Computed values

When Ga3AlAsSb3 [Pmm2, orthorhombic] (-2.4% (100) biaxial strain) is calculated with DFT-r2SCAN, the first-shell Ga bond distance (max.) is 2.627 Å and the strain perpendicular to the (100) plane is 1.431 %.
We ran DFT-r2SCAN on the cesium gallium selenide CsGaSe2 [C2/c, monoclinic] (at a pressure of 1.5 GPa) and found that its first-shell Ga bond distance (max.) is 2.411 Å and its relative volume variation is -8.778 %.
We ran DFT-r2SCAN on ordered Mn2Ga0.5Al0.5 [Cmmm, orthorhombic] (-3.6% (001) biaxial strain) and found that its first-shell Ga bond distance (max.) is 2.761 Å and its strain perpendicular to the (001) plane is 2.344 %.
When pyroxene-type BiGaO3 (-0.75% (010) biaxial strain) is calculated with DFT-r2SCAN, the first-shell Ga bond distance (max.) is 1.866 Å and the strain perpendicular to the (010) plane is 0.618 %.
We ran DFT-HSE06 on Cu2Ga2STe3 [C2, monoclinic] (-1% (001) biaxial strain) and found that its first-shell Ga bond distance (max.) is 2.640 Å and its strain perpendicular to the (001) plane is 0.881 %.
When Ag2Ga2SSe3 [C2, monoclinic] (+0.8% (001) biaxial strain) is calculated with DFT-HSE06, the first-shell Ga bond distance (max.) is 2.427 Å and the strain perpendicular to the (001) plane is -0.877 %.
When GaAlS2Se [Cm] (-0.5% biaxial strain in the (100) plane) is calculated with DFT-r2SCAN, the first-shell Ga bond distance (max.) is 2.422 Å and the strain perpendicular to the (100) plane is 0.157 %.
When Al3GaC2O2 [Fmm2] (-1.6% uniaxial strain along [010]) is calculated with DFT-r2SCAN, the first-shell Ga bond distance (max.) is 1.904 Å and the strain averaged over the two transverse directions is 0.464 %.
When intermetallic V3Zn6Al2Ga [C2/m, monoclinic] (at a pressure of 6 GPa) is calculated with DFT-r2SCAN, the first-shell Ga bond distance (max.) is 2.675 Å and the relative volume variation is -4.030 %.
When Al3Ga2Sb2As3 [Cm, monoclinic] (-0.5% (001) biaxial strain) is calculated with DFT-HSE06, the first-shell Ga bond distance (max.) is 2.628 Å and the strain perpendicular to the (001) plane is 0.370 %.
We ran DFT-HSE06 on ordered Ga0.75Al0.25Sb [Amm2, orthorhombic] (+1.2% [001] uniaxial strain) and found that its first-shell Ga bond distance (max.) is 2.668 Å and its strain averaged over the two transverse directions is -0.354 %.
When Ga2AlN2P [Imm2] (+1% biaxial strain in the (100) plane) is calculated with DFT-HSE06, the first-shell Ga bond distance (max.) is 2.024 Å and the strain perpendicular to the (100) plane is -0.479 %.
We ran DFT-r2SCAN on ordered Ga0.5Al0.5N [Pmn21, orthorhombic] (-4.5% (001) biaxial strain) and found that its first-shell Ga bond distance (max.) is 1.926 Å and its strain perpendicular to the (001) plane is 2.201 %.
We ran DFT-r2SCAN on RuGa2 [Fddd] (+2.25% biaxial strain in the (001) plane) and found that its first-shell Ga bond distance (max.) is 2.865 Å and its strain perpendicular to the (001) plane is -1.374 %.
When ordered Ga0.25Al0.75N [Cm, monoclinic] (-1.5% (001) biaxial strain) is calculated with DFT-r2SCAN, the first-shell Ga bond distance (max.) is 1.942 Å and the strain perpendicular to the (001) plane is 1.005 %.
When MgIrGa [I4mm] (-1% biaxial strain in the (001) plane) is calculated with DFT-r2SCAN (remark: doubtful), the first-shell Ga bond distance (max.) is 3.299 Å.
When V10InGa [C2/m] (+2% biaxial strain in the (100) plane) is calculated with DFT-r2SCAN, the first-shell Ga bond distance (max.) is 3.159 Å and the strain perpendicular to the (100) plane is -1.804 %.
We ran DFT-r2SCAN on InGa3AsBi3 [Amm2, orthorhombic] (+1% (001) biaxial strain) and found that its first-shell Ga bond distance (max.) is 2.798 Å and its strain perpendicular to the (001) plane is -1.081 %.